DD-PBE0 run on V_O defect in amorphous In-Zn oxide, In/Zn = 1/3, averaged across sites (remark: a learned potential made the glass; may be too deep; leaves out levels buried in the valence band, so may be too shallow; some of its traps are shallow in r2SCAN, and may ionise in a larger cell) finished: occupied Kohn–Sham defect level relative to the CBM, q = 0 = -1.49 eV
r2SCAN meta-GGA run on interstitial hydrogen in amorphous indium gallium zinc oxide (In:Ga:Zn = 3:1:1), averaged across sites (remark: a learned potential made the glass; not checked against measurements; leaves out levels buried in the valence band, so may be too shallow; some of its traps are shallow in r2SCAN, and may ionise in a larger cell) finished: filled Kohn-Sham defect level relative to the conduction band minimum (charge -1, as a hydroxyl beside two trapped electrons) = -0.19 eV
HSE06 hybrid DFT run on an O vacancy in amorphous InGaZnO4 (cooled at 3 K/ps), mean over 6 sites with 1 In + 1 Ga + 2 Zn around the O site (remark: a learned potential made the glass; probably too shallow; leaves out levels buried in the valence band; some of its traps are shallow in r2SCAN, and may ionise in a larger cell) finished: occupied Kohn–Sham defect level relative to the CBM, q = 0 = -1.43 eV
HISS run on interstitial hydrogen in amorphous indium zinc oxide (In:Zn = 5:1), averaged across sites (remark: a learned potential made the glass; not checked against measurements; leaves out levels buried in the valence band, so may be too shallow; some of its traps are shallow in r2SCAN, and may ionise in a larger cell) finished: filled Kohn-Sham defect level relative to the conduction band minimum (charge -1, as a hydroxyl beside two trapped electrons) = -0.92 eV
HSE06 hybrid DFT run on O-vacancy defect in a-In-Ga-Zn-O of metal composition In:Ga:Zn = 1:1:4 (atomic), mean for 4 oxygen sites, each surrounded by 1 In, 1 Ga and 1 Zn (remark: a learned potential made the glass; probably too shallow; leaves out levels buried in the valence band; some of its traps are shallow in r2SCAN, and may ionise in a larger cell) finished: occupied Kohn–Sham defect level relative to the CBM, q = 0 = -1.12 eV
HSE06 hybrid DFT run on O-vacancy defect in a-In-Ga-Zn-O of metal composition In:Ga:Zn = 1:1:2 (atomic), mean for 7 oxygen sites, each surrounded by 1 In, 1 Ga and 2 Zn (remark: a learned potential made the glass; probably too shallow; leaves out levels buried in the valence band; some of its traps are shallow in r2SCAN, and may ionise in a larger cell) finished: occupied Kohn–Sham defect level relative to the CBM, q = 0 = -1.37 eV
HSE06 hybrid DFT run on interstitial H in amorphous In-Ga-Zn oxide (In:Ga:Zn = 5:1:6), mean over sites (remark: a learned potential made the glass; not checked against measurements; leaves out levels buried in the valence band, so may be too shallow; some of its traps are shallow in r2SCAN, and may ionise in a larger cell) finished: filled Kohn-Sham defect level relative to the conduction band minimum (charge -1, as a hydroxyl beside two trapped electrons) = -0.70 eV
DD-PBE0 run on O-vacancy defect in a-In-Ga-Zn-O of metal composition In:Ga:Zn = 10:1:1 (atomic), averaged across sites (remark: a learned potential made the glass; may be too deep; leaves out levels buried in the valence band, so may be too shallow; some of its traps are shallow in r2SCAN, and may ionise in a larger cell) finished: occupied Kohn–Sham defect level relative to the CBM, q = 0 = -1.50 eV
DD-PBE0 run on interstitial hydrogen in amorphous indium zinc oxide (In:Zn = 1:1), averaged across sites (remark: a learned potential made the glass; not checked against measurements; leaves out levels buried in the valence band, so may be too shallow; some of its traps are shallow in r2SCAN, and may ionise in a larger cell) finished: filled Kohn-Sham defect level relative to the conduction band minimum (charge -1, as a hydroxyl beside two trapped electrons) = -1.17 eV
HSE06 hybrid DFT run on H_O (one H on an O site) in amorphous In-Ga-Zn oxide with In:Ga:Zn = 4:1:1, averaged across sites (remark: a learned potential made the glass; not checked against measurements; leaves out levels buried in the valence band, so may be too shallow; some of its traps are shallow in r2SCAN, and may ionise in a larger cell) finished: occupied Kohn–Sham defect level relative to the CBM, q = -1 = -0.70 eV
HSE06 (relaxed in HSE06) run on O-vacancy defect in a-In-Ga-Zn-O of metal composition In:Ga:Zn = 1:4:1 (atomic), averaged across sites (remark: a learned potential made the glass; probably too shallow; leaves out levels buried in the valence band, so may be too shallow; some of its traps are shallow in r2SCAN, and may ionise in a larger cell) finished: occupied Kohn–Sham defect level relative to the CBM, q = 0 = -2.01 eV
HSE06 hybrid DFT run on V_O defect in amorphous In-Ga oxide, In/Ga = 3/1, mean of 3 O sites, each with 1 In + 2 Ga nearest neighbours (remark: a learned potential made the glass; probably too shallow; leaves out levels buried in the valence band; some of its traps are shallow in r2SCAN, and may ionise in a larger cell) finished: occupied Kohn–Sham defect level relative to the CBM, q = 0 = -1.19 eV
HSE06 hybrid DFT run on interstitial H in amorphous In-Ga-Zn oxide (In:Ga:Zn = 3:2:1), mean over sites (remark: a learned potential made the glass; not checked against measurements; leaves out levels buried in the valence band, so may be too shallow; some of its traps are shallow in r2SCAN, and may ionise in a larger cell) finished: filled Kohn-Sham defect level relative to the conduction band minimum (charge -1, as a hydroxyl beside two trapped electrons) = -0.70 eV
r2SCAN meta-GGA run on H_O (one H on an O site) in amorphous In-Sn-Zn oxide with In:Sn:Zn = 3:1:2, averaged across sites (remark: a learned potential made the glass; not checked against measurements; leaves out levels buried in the valence band, so may be too shallow; some of its traps are shallow in r2SCAN, and may ionise in a larger cell) finished: occupied Kohn–Sham defect level relative to the CBM, q = -1 = 0.06 eV
HSE06 hybrid DFT run on an O vacancy in amorphous In-Ga-Zn oxide (In:Ga:Zn = 3:1:2), mean over 3 sites with 2 In + 1 Ga + 1 Zn around the O site (remark: a learned potential made the glass; probably too shallow; leaves out levels buried in the valence band; some of its traps are shallow in r2SCAN, and may ionise in a larger cell) finished: occupied Kohn–Sham defect level relative to the CBM, q = 0 = -1.15 eV
HSE06 hybrid DFT run on substitutional H on an O site in amorphous indium zinc oxide (In/Zn = 2/1), averaged across sites (remark: a learned potential made the glass; not checked against measurements; leaves out levels buried in the valence band, so may be too shallow; some of its traps are shallow in r2SCAN, and may ionise in a larger cell) finished: occupied Kohn–Sham defect level relative to the CBM, q = -1 = -0.49 eV
HSE06 hybrid DFT run on O-vacancy defect in a-In-Ga-Zn-O of metal composition In:Ga:Zn = 4:2:3 (atomic), mean of 3 O sites, each with 2 In + 2 Zn nearest neighbours (remark: a learned potential made the glass; probably too shallow; leaves out levels buried in the valence band; some of its traps are shallow in r2SCAN, and may ionise in a larger cell) finished: occupied Kohn–Sham defect level relative to the CBM, q = 0 = -1.03 eV
DD-PBE0 run on substitutional H on an O site in amorphous gallium zinc oxide (Ga/Zn = 1/5), averaged across sites (remark: a learned potential made the glass; not checked against measurements; leaves out levels buried in the valence band, so may be too shallow; some of its traps are shallow in r2SCAN, and may ionise in a larger cell) finished: occupied Kohn–Sham defect level relative to the CBM, q = -1 = -1.92 eV
r2SCAN meta-GGA run on H_O (one H on an O site) in amorphous In-Ga-Zn oxide with In:Ga:Zn = 2:1:3, averaged across sites (remark: a learned potential made the glass; not checked against measurements; leaves out levels buried in the valence band, so may be too shallow; some of its traps are shallow in r2SCAN, and may ionise in a larger cell) finished: occupied Kohn–Sham defect level relative to the CBM, q = -1 = -0.07 eV
DD-PBE0 run on interstitial H in amorphous In-Ga-Zn oxide (In:Ga:Zn = 2:3:1), mean over sites (remark: a learned potential made the glass; not checked against measurements; leaves out levels buried in the valence band, so may be too shallow; some of its traps are shallow in r2SCAN, and may ionise in a larger cell) finished: filled Kohn-Sham defect level relative to the conduction band minimum (charge -1, as a hydroxyl beside two trapped electrons) = -1.88 eV